We ran rev-vdW-DF2 on gaseous Mo(C5Me5)(NtBu)Cl2 (from the crystal with space group P212121, 4 formula units per primitive cell) and found that its total dipole moment is 5.79 D, its mean Mo-Cl bond length is 2.353 Å, its mean Mo-N bond length is 1.730 Å and its mean Mo-C bond length is 2.403 Å.

We ran rev-vdW-DF2 on gaseous Hf(C14H18Si2)(NEt2)2 (C14H18Si2 has SMILES C[Si]1(C)c2ccc[c-]2[Si](C)(C)c2ccc[c-]21) (from the crystal with space group P21/c, 4 formula units per primitive cell, hypothetical packing copied from the Zr analogue) and found that its total dipole moment is 0.32 D, its mean Hf-N bond length is 2.096 Å and its mean Hf-C bond length is 2.563 Å.

We ran rev-vdW-DF2 on gaseous Ga(C3H9As)Br3 (C3H9As has SMILES C[As](C)C) (from the crystal with space group P21/m, 2 formula units per primitive cell) and found that its total dipole moment is 7.83 D, its harmonic frequency of the softest vibrational mode is 19 1/cm, its mean Ga-Br bond length is 2.331 Å and its mean Ga-As bond length is 2.497 Å.

We ran ωB97M-V without VV10//ωB97X-D3(BJ) on gaseous ZrCpH3 (name: (cyclopentadienyl)trihydridozirconium) and found that its total dipole moment is 1.98 D.

We ran PBE0-D3(BJ) on gaseous ZrCp(OiPr)3 and found that its permanent dipole moment is 0.77 D, its E_HOMO is -6.86 eV, its computed E_gap (HOMO-LUMO) is 6.60 eV, its E_ZPE is 991.5 kJ/mol, its molar entropy under standard conditions of pressure, 298 K is 684 J/(mol K) and its harmonic vibrational frequency of the most intense IR band is 1201 1/cm.

We ran ωB97M-V without VV10//ωB97X-D3(BJ) on gaseous Ni(CO)2(py) (name: dicarbonyl(pyridine)nickel) and found that its total dipole moment is 6.99 D.

When gaseous Ga(OSiH3) (name: (siloxo)gallium) is calculated with ωB97M-V without VV10//ωB97X-D3(BJ), the total dipole moment is 1.73 D.

We ran ωB97M-V without VV10//ωB97X-D3(BJ) on gaseous HfCl3(NMe2) (name: trichloro(dimethylamido)hafnium) and found that its total dipole moment is 3.29 D.

When an isolated neutral Fe–Tc atom pair (lowest state found, a positive value means Tc is the positive end of the dipole) is calculated with scalar-relativistic r²SCAN, the electric dipole moment at an internuclear distance of 0.6 Å is 0.87 D, the electric dipole moment at an internuclear distance of 0.7 Å is 0.66 D, the electric dipole moment at an internuclear distance of 0.8 Å is 0.79 D, the electric dipole moment at an internuclear distance of 0.9 Å is 0.65 D, the electric dipole moment at an internuclear distance of 1 Å is 0.65 D and the electric dipole moment at an internuclear distance of 1.1 Å is 0.64 D.

When gaseous MgCpPh is calculated with PBE0-D3(BJ), the permanent dipole moment is 1.25 D, the E_HOMO is -6.80 eV, the computed E_gap (HOMO-LUMO) is 6.31 eV, the E_ZPE is 456.3 kJ/mol, the molar entropy under standard conditions of pressure, 298 K is 438 J/(mol K) and the harmonic vibrational frequency of the most intense IR band is 804 1/cm.

When gaseous Hf(OMe)3(OtBu) is calculated with PBE0-D3(BJ), the permanent dipole moment is 0.26 D, the E_HOMO is -7.46 eV, the computed E_gap (HOMO-LUMO) is 7.15 eV, the E_ZPE is 653.6 kJ/mol, the molar entropy under standard conditions of pressure, 298 K is 614 J/(mol K) and the harmonic vibrational frequency of the most intense IR band is 1230 1/cm.

We ran PBE0-D3(BJ) on gaseous RhCp(C2Me2)(CO) (C2Me2: 2-butyne) and found that its permanent dipole moment is 2.15 D, its E_HOMO is -5.71 eV, its computed E_gap (HOMO-LUMO) is 5.17 eV, its E_ZPE is 469.8 kJ/mol, its molar entropy under standard conditions of pressure, 298 K is 482 J/(mol K) and its harmonic vibrational frequency of the most intense IR band is 2083 1/cm.